DFT results

r2SCAN gives HgVTeO₆ [C2/c] a calculated band gap of 0.94 eV. HSE06 gives C₁₃H₁₃N₃O₂ [P2₁] a calculated band gap of 2.81 eV.